RPBE gives LiMgGa10O16 (space group C222_1, orthorhombic) (compare: mixture) a RPBE equilibrium volume of 10.90 Å3/atom and an energy of formation E_f at the RPBE level of -1.721 eV/atom.
r²SCAN predicts that LiLaMg2 (space group F-43m) has a calculated energy band gap of 0.0 eV.
Boltzmann equation in the hybrid HSE06, with Y's mass set to 27 predicts that vaterite-type yttrium borate (space group C2/c, monoclinic) (temperature: 300, mass of: Y, mass: 27.0) has an average κL at 300 K (HSE06 BTE, one element's mass modified) of 9.22 W/mK, a phonon thermal conductivity κph in the best heat-conducting direction at 300 K from HSE06 Boltzmann transport, with the mass of one atomic species altered of 11.10 W/mK, a HSE06 Boltzmann-transport lattice thermal conductivity κl along the poorest-conducting direction at 300 K after mass substitution on one element of 8.03 W/mK, a κph along the most conductive direction divided by κph along the least conductive at 300 K (Peierls–Boltzmann equation, HSE06, one element's mass artificially changed) of 1.38, an average isotopically pure lattice thermal conductivity at 300 K (BTE, HSE06, atomic mass of one element changed) of 9.26 W/mK and an average fractional linewidth Γ/ω at T = 300 K from the HSE06 phonon BTE with a fictitious mass for one atomic species of 1.50 %.
r²SCAN+rVV10 gives Ag3Sn2Ge3P6 (space group I-43m, cubic) an E_form of -0.1 eV/atom.